Calculated properties

Crystal, Symmetry, Case, Theory, Remark, Result
isolated neutral I–Ta diatomic system, -, "lowest electronic state found, relative to the separate atoms", scalar-relativistic r2SCAN, not checked against measurements, interaction energy at a separation of 0.4 Å 8369.7 eV; interaction energy at a separation of 0.45 Å 5775.6 eV; interaction energy at a separation of 0.5 Å 4119.1 eV; interaction energy at a separation of 0.6 Å 2250.2 eV; interaction energy at a separation of 0.7 Å 1285.7 eV; interaction energy at a separation of 0.8 Å 760.6 eV
the reaction MoHCl3* → MoCl3* + H* on Mo(110), -, -, RPBE//rev-vdW-DF2, further bonds break past the saddle, activation energy from the adsorbed reactant 0.75 eV
RhSi growth on the Si-terminated (011) surface of MnP-type RhSi (lattice parameters b < a < c) by thermal ALD with Rh(CH2CHCH2)(CO)2 first and Si3H8 second, -, "doses: 10 Pa for 2 s then 100 Pa for 10 s, with 5 s purges", a mean-field microkinetic model on r2SCAN+rVV10//rev-vdW-DF2 (worse than guessing on published processes), "this model missed its lab check; growth from the precursor alone may be false; the model has no sink for the precursor's carbon, so any that stays limits growth; no growth of RhSi, with solid C favoured; that may be false, as this functional puts deposition too far uphill", net per-cycle Rh growth at 200 °C 0.0056 atoms/nm²; net per-cycle Si growth at 200 °C 0.0074 atoms/nm²
Al substituting for Ru at the Σ3 (112)[1-10] symmetric tilt grain boundary in CsCl-type RuAl, -, 4.59 solute atoms per nm², r2SCAN + Landauer transport, this method missed its lab check on pure metals' clean boundaries; the solute changed the boundary's structure; may not be converged, added area-specific resistance vs. the undoped boundary 1.26 fΩ m²; RA 1.91 fΩ m²; R̄ 72.3 %; specific Landauer conductance (per unit area) 0.3780 ×10¹⁵ S/m²
C (carbon), "Fd-3m, cubic", "Cu_C, charge +1, spin 1, about C3v symmetry, nucleus: C with 4 C at 1.52 to 1.55 Å and 1 Cu at 2.48 Å, 2.48 Å from the atom with the most spin, mean of 3 alike", HSE, -, ¹³C isotropic hyperfine parameter a_iso -7.13 MHz; axial component b of the carbon-13 hyperfine tensor (A∥ = a + 2b) 0.87 MHz; Voronoi atomic spin population ρ 0.001 electrons; atomic s spin population ρs (PAW sphere) -0.002 electrons; p contribution to the site's PAW-sphere spin magnetisation -0.005 electrons
"fluorinated wurtzite ZnO(10-10), with 11.9 F per nm²", -, "reaction Zn(dmae)* + F* → Zn vacancy + ZnF(dmae)(g) (dmae = 2-dimethylaminoethoxide) at a top Zn atom (originally bonded to 4 F and 1 O), 1.34 nm² cell", HSE06-D3(BJ)//r2SCAN+rVV10, "not checked against measurements; the surface is metastable, as it has a lower form", energy cost of releasing the etch product from the surface into the gas phase 3.32 eV
isolated neutral Cr–Sb diatomic system, -, "lowest electronic state found, spin-unrestricted", scalar-relativistic r2SCAN, -, ⟨S²⟩ at 0.3 Å 1.76; ⟨S²⟩ at 0.35 Å 0.75; ⟨S²⟩ at 0.4 Å 0.76; ⟨S²⟩ at 0.45 Å 3.77; ⟨S²⟩ at 0.5 Å 0.76; ⟨S²⟩ at 0.6 Å 0.76
amorphous phase of In-Ga-Zn-O with 1:3:2 cation stoichiometry, -, "Ga atom (bonded to 5 O; 3.97 Å from the defect) at interstitial H (charge +1; as a hydroxyl; nearest metals Zn at 2.4 Å, Zn at 2.5 Å, Ga at 2.6 Å, Zn at 2.7 Å and In at 2.7 Å)", HSE06 on r2SCAN geometries, such values missed their lab check; a learned potential made the glass, ⁷¹Ga quadrupole coupling constant (C_Q) 12.8 MHz
gas-phase dissociative ionization e⁻ + TaMeCl4 → TaMeCl3⁺ + Cl + 2 e⁻, -, -, B2GP-PLYP-D3(BJ)//ωB97X-D3(BJ), not checked against measurements, thermodynamic threshold energy at 0 K 10.65 eV
Cu adatom on fcc Cu(100), -, "in a larger cell of 175 sites, ideal cut", GGA-PBEsol, not checked against measurements, bulk-referenced formation energy 0.72 eV
Si substituting for C close to the interface between SiO2 and 4H-SiC(11-20), -, "2.0 Å into the 4H-SiC from interface 2, at a site bonded to 4 Si", TASK, one site in one model; a metastable level in HSE06; includes a wider rearrangement of the stack; not converged with the cell's size; its depth differs with its charge; the same calculation in HSE06 missed its lab check, thermodynamic transition level ε(+2/+1) relative to the 4H-SiC valence band maximum 0.71 eV
amorphous phase of In-Ga-Zn-O with 5:1:6 cation stoichiometry, -, "O atom (neighbours Zn at 2.00 Å (which has 3 O), In at 2.09 Å (5 O), Zn at 2.17 Å (5 O), Zn at 2.19 Å (4 O); 2.9 Å from the defect) at an O vacancy (charge 0; the missing O was bonded to 2 In and 2 Zn; nearest metals In at 1.6 Å, Zn at 1.8 Å, Zn at 2.1 Å, In at 2.3 Å and Ga at 3.7 Å)", r2SCAN ΔSCF, not checked against measurements; a learned potential made the glass, O 1s core-level shift (CLS) from the mean O binding energy in the pristine film -0.31 eV
Cl on O's site in amorphous InGaZnO4 (cooled at 270 K/ps), -, "mean over sites, Fermi level at the conduction band minimum, against ½Cl2 and ½O2", HSE06 (relaxed in HSE06), a learned potential made the glass; not checked against measurements, formation energy in charge state +1 2.13 eV
gas-phase EI fragmentation TiClBr + e⁻ → [TiBr]⁺ + Cl + 2e⁻, -, -, PBE0-D3(BJ)//ωB97X-D3(BJ), not checked against measurements, thermodynamic threshold energy at 0 K 11.96 eV
gas-phase dissociative ionization e⁻ + Ru(allyl)Br → RuBr + allyl⁺ + 2 e⁻, -, -, B2GP-PLYP-D3(BJ)//ωB97X-D3(BJ), not checked against measurements, thermodynamic threshold energy at 0 K 11.20 eV
"freestanding corundum-type Al2O3 (α phase, R-3c) nanosheet with (01-12) faces and a thickness of 8 cation layers", -, "indexed on a 4.8 × 4.8 × 13.0 Å cell, at -2% biaxial strain, bare", r2SCAN+rVV10, this method missed its lab check, "Δd_1,2/d_bulk (cation layers counted from the surface, average of both surfaces) -9.7 %; Δd_2,3/d_bulk (cation layers counted from the surface, average of both surfaces) 2.5 %; Δd_3,4/d_bulk (cation layers counted from the surface, average of both surfaces) -0.8 %; Δd_4,5/d_bulk (cation layers counted from the surface, average of both surfaces) 0.0 %"
"free-standing Hf0.5Zr0.5O2 slab (parent phase: tetragonal P42/nmc, orientation: (101), cation layers: 5)", -, "indexed on a 3.6 × 3.6 × 5.2 Å cell, Hf and Zr in alternate planes, with 1 × (O replaced by 2 Cl) on each face per 45 Å² cell", r2SCAN+rVV10, not checked against measurements; the k-mesh can miss a band edge, ionization energy averaged over both surfaces 7.84 eV; electron affinity referenced to the mean vacuum level of the two surfaces 3.91 eV; computed E_gap (counting any surface states) 3.94 eV
isolated neutral F–Sc diatomic system, -, "lowest electronic state found, classical scattering by the repulsive part of the potential, by centre-of-mass energy", scalar-relativistic CCSD(T), not checked against measurements, MTCS at 100 eV 2.20 Å²; MTCS at 300 eV 1.27 Å²; MTCS at 1000 eV 0.613 Å²; MTCS at 3000 eV 0.249 Å²
amorphous Ga-Zn-O with Ga:Zn = 5:1, -, "O atom (bonded to 3 Ga at 1.84 to 2.03 Å), defect-free, quenched sample 1", LAK on r2SCAN geometries, such values missed their lab check; a learned potential made the glass, electric quadrupole coupling constant C_Q of the O-17 nucleus 5.01 MHz
"FE PbTiO3 (tetragonal, P4mm, (001) orientation) contacted on both sides by VN(001) electrodes shorted together", -, "17 cation planes thick, ending in PbO, rock-salt VN strained to fit the film, abrupt single-domain model", PBEsol on r2SCAN+rVV10 geometries, "not checked against measurements; the electrode is strained by up to 5.3%; carriers spilled into the film in r2SCAN+rVV10, so barriers and fields reflect a pinned band edge, not the interface", Ez in the film (+z along the out-of-plane polarization) 0.2 MV/cm
"MIM structure with a monoclinic HfO2(010) dielectric, TiN(001) electrodes and 3.7 × 10¹⁴ cm⁻² of excess O", -, O atom (bonded to 1 Nb at 1.94 Å and 2 Hf at 2.05 to 2.24 Å; bonded to the added Nb; 4.3 Å into the monoclinic HfO2(010) from the electrode's outer plane) at Nb on Hf's site (2.9 Å into the monoclinic HfO2(010) from the electrode's outer plane) in a stack, PBEsol ΔSCF on r2SCAN geometries, atoms' shifts narrowly missed their lab check; one small model of the interface; the shift's zero is unsure by a few tenths of an eV, O 1s core-level shift relative to the mean binding energy 3 to 5.5 Å from the metal in defect-free monoclinic HfO2(010) -0.28 eV; initial-state O 1s binding-energy shift with respect to the mean peak position 3–5.5 Å from the metal in monoclinic HfO2(010) without the defect 0.07 eV; final-state binding-energy shift ΔE_final of O 1s w.r.t. the site average in pristine m-HfO2(010) at a distance of 3 to 5.5 Å from the metal -0.35 eV
TaOsTe4, "Pmn2_1, orthorhombic", "r2SCAN structure, axes a < b < c", HSE, "without dispersion, so weakly bound layers or chains may lie too far apart", average carrier speed at the Fermi level 3.70 ×10⁵ m/s
Mo4 cluster adsorbed on the clean (-111) surface of monoclinic HfO2, -, "lowest form found, unreacted with the surface", GGA-PBEsol, the same calculation in r2SCAN+rVV10 missed its lab check, formation energy per metal atom (reference: bulk metal) 2.60 eV; binding energy per atom relative to free atoms (positive = bound) 4.52 eV; ΔE of fission into supported clusters of size 2 and 2 3.09 eV
amorphous In-Ga-O with In:Ga = 3:1, -, "O atom (bonded to 3 In; 2.87 Å from the defect) at interstitial H (charge +1; as a hydroxyl; nearest metals In at 2.5 Å, In at 2.7 Å, In at 2.7 Å, In at 2.9 Å and In at 3.0 Å)", r²SCAN, such values missed their lab check; a learned potential made the glass; includes a lasting rearrangement of the glass, electric quadrupole coupling constant C_Q of the O-17 nucleus 5.66 MHz; electric field gradient asymmetry parameter 0.42
amorphous TiO2 film surface with an areal OH density of 4.1/nm², -, "reaction O-H* + TiCl4 → O-TiCl3* + HCl at a full inhibitor layer of butanethiol (bound by BuSH + OH* → C4H9S* + H2O; 2.7 per nm²), less one molecule per cell,, 1.46 nm² cell, gas at 10 Pa", transition-state theory on r2SCAN+rVV10, not checked against measurements; a higher saddle may lie on the way; an unconfirmed saddle; one patch of a glass that a learned potential made; with estimated vibrations, "log10 of the net turnover frequency in s⁻¹ at 150 °C, neglecting competing reactions 1.7; log10 of the net turnover frequency in s⁻¹ at 250 °C, neglecting competing reactions 3.8; log10 of the net turnover frequency in s⁻¹ at 350 °C, neglecting competing reactions 4.1"
amorphous In-Ga-Zn oxide (In:Ga:Zn = 4:1:1), -, "In atom (bonded to 5 O; to 6 O without the defect; 2.31 Å from the defect) at an O vacancy (charge 0; the missing O was bonded to 3 In and 1 Zn; nearest metals Zn at 1.9 Å, In at 2.0 Å, In at 2.1 Å, In at 2.3 Å and In at 3.7 Å)", LAK on r2SCAN geometries, "such values missed their lab check, which had only other elements; a learned potential made the glass; it may ionize in a larger cell", ¹¹⁵In quadrupole coupling C_Q (eQV_zz/h) -185 MHz
Cu2O(100) with 5.6 bridging OH/nm² (model of native copper oxide), -, "reaction O-H* + Ta(NMe2)5 → O-Ta(NMe2)4* + HNMe2 (Ta(NMe2)5 = pentakis(dimethylamido)tantalum), 1.43 nm² cell", r2SCAN+rVV10, not checked against measurements, "reaction energy from the separated reactants to the adsorbed products -2.12 eV; reaction energy from the separated reactants to the separated products -1.19 eV; ΔEr for non-interacting reactants going to non-interacting products, with the surface annealed -1.71 eV; desorption energy of the gaseous by-product 0.93 eV"
oxygen-vacancy–sulfur complex near the interface of an amorphous HfO2 film on amorphous In2O3, -, 0.6 Å into the amorphous In2O3 from interface 1, HSE, one site in one model, "net spin moment, q = +1 1 Bohr magnetons; shortest bond distance from the S atom, to a neighbouring In, charge state +1 2.498 Å; intrinsic atomic orbital charge, S atom, q = +1 -0.15 e; maximum on-site spin moment from Hirshfeld partitioning, on S, charge state +1 0.54 Bohr magnetons"
one Ga atom on defect-free freestanding single-layer 1T-HfSe2, -, -, HSE06+rVV10 on r2SCAN+rVV10 geometries, the same calculation in r2SCAN+rVV10 missed its lab check; may not be converged, "energy at the penetration transition state, referenced to the free atom 1.38 eV"
amorphous In-Ga-Zn oxide (In:Ga:Zn = 2:3:1), -, hydroxyl's O at interstitial H (charge -1; with two electrons trapped on metals), r2SCAN ΔSCF, "a learned potential made the glass; without the cell's charged background, about 0.2 eV higher per unit of positive charge; some sites may ionize in a larger cell; some sites include a lasting rearrangement of the glass; most sites are probably less stable than at charge +1", "O 1s BE shift vs. the defect-free film's O mean (average of 8 sites) 0.73 eV; O 1s binding energy minus its mean over O atoms in the defect-free film, lowest of 8 sites 0.34 eV; O 1s core-level binding energy shift relative to the O average in the defect-free film (maximum over 8 sites) 1.26 eV"
"atomic O adsorbed on fluorinated monoclinic ZrO2(-111), with 18.0 F per nm²", -, coverage 0.75 per nm², r2SCAN+rVV10, "not checked against measurements; the surface is metastable, as it has a lower form; a bond of the surface opens", "E_ads (negative for stable adsorption) -1.73 eV; adsorption energy E_ads, with ½ E(O2) as the adsorbate reference 1.10 eV"
aqueous species AgI2⁻, -, "linear, singlet", B3LYP-D4/C-PCM with no outer waters, -, highest harmonic frequency 202 cm⁻¹